formula, symmetry, case, method, RMS displacement of B along one axis at 298 K (r2SCAN) [Å]
Co16Al15B, "Fm-3m, No. 225", element: B, "r2SCAN, harmonic", 0.130